DFT results

[r2SCAN meta-GGA] SmNiSb2 (P4/nmm), (201) surface, no spin: surface energy per unit area = 0.8 J/m²
[HSE06 hybrid DFT] cristobalite-type BAsO4 (I-4), temperature: 300: phonon thermal conductivity in the direction of highest conductivity at 300 K from HSE06 Boltzmann transport calculations = 43.49 W m-1 K-1, isotopically pure mean κL at 300 K (HSE06, BTE) = 40.47 W m-1 K-1, 4-phonon scattering normalised by total scattering for heat-transporting modes at 300 K (phonon Boltzmann equation, HSE06 hybrid DFT) = 12.7 %, mean free path above which phonons carry half of the heat at 300 K (Boltzmann transport, HSE06) = 74.7 nm, BTE-calculated a-axis lattice thermal conductivity κL at T = 300 K at the HSE06 level = 43.49 W m-1 K-1, lattice contribution to the thermal conductivity along b at 300 K (Boltzmann transport, HSE06 hybrid functional) = 43.49 W m-1 K-1
[r2SCAN meta-GGA] RuAs4 (P21/c): net magnetic moment μ = 0.0 μ_B/atom
[r2SCAN meta-GGA] Ni4AlGe3 (R3): average volume per atom = 12 Å^3/atom